Computed values

## tetragonal Ti-Cd compound Ti2Cd (I4/mmm), neutral Ti vacancy defect (v_Ti), periodic cell with 27 atoms
AM05 results
density of states N(E) averaged over approximately EF ± 0.4 eV: 0.916 states/eV per atom

## δ-Pd2Al3 (0001) (P-3m1), 20.9 Å slab
DFT (LDA) results
density of states N(E) averaged over approximately EF ± 0.2 eV: 0.236 states/eV per atom

## orthorhombic P (phosphorus) (Cmce), S on a lattice site (S_P), sublattice concentration 1/24
PBEsol+D3(BJ) results
remark: doubtful: it includes the strain energy of another functional's geometry
substitutional energy: 0.45 eV

## monoclinic indium gallium aluminum oxide (InGaAl2O6) (Cm), Hg at the Al position (Hg_Al) (6-fold site), sublattice concentration 1/6
r2SCAN0 results
calculated largest spacing between adjacent energy levels near the Fermi level: 2.303 eV
calculated HOMO-LUMO energy gap ΔEHL: 1.923 eV
total spin moment ms of the cell: 1 Bohr magnetons
max. atomic spin moment ms: 0.234 Bohr magnetons

## GdN (Fm-3m), (001) surface, 9.8 Å film
DFT-PBEsol results
density of states N(E) averaged over approximately EF ± 0.2 eV: 0.023 states/eV per atom
degree of spin polarisation around EF: 55.15 %
max. atomic spin moment ms: 6.805 Bohr magnetons

## tetragonal Co-Al compound CoAl3 (110) (P4/mmm), 9.7 Å slab
DFT-PBEsol results
γ_surf: 1.81 J/m2

## orthorhombic thallium silver iodide (TlAg2I3) (Cmcm), Te at the I position (Te_I) (2-fold site), sublattice concentration 1/12
PW91 results
total spin moment ms of the cell: 1 Bohr magnetons
max. atomic spin moment ms: 0.503 Bohr magnetons

## trigonal Hf2TiCN2 (11-20) (P3m1), 9.5 Å slab
DFT-PBEsol results
density of states N(E) averaged over approximately EF ± 0.2 eV: 0.393 states/eV per atom

## trigonal ScZr2CN2 (P3m1), neutral Zr vacancy defect (v_Zr) (next to 3 C and 3 N), periodic cell with 24 atoms
DFT-PBEsol results
average nearest-neighbor outward relaxation at the defect site: 0.095 Å
maximum host-atom displacement: 0.129 Å

## A15 Zr3Au (Pm-3n), Ag substituting for Au, 1 in 8
DFT-PBEsol results
substitutional energy: 1.35 eV

## orthorhombic W-Ag compound W2Ag (001) (Fmmm), 20.8 Å slab
DFT (LDA) results
density of states N(E) averaged over approximately EF ± 0.2 eV: 0.732 states/eV per atom

## monoclinic Nb-W-Mo compound NbW2Mo2 (100) (C2/m), 13.1 Å slab
DFT-PBE results
density of states N(E) averaged over approximately EF ± 0.2 eV: 0.686 states/eV per atom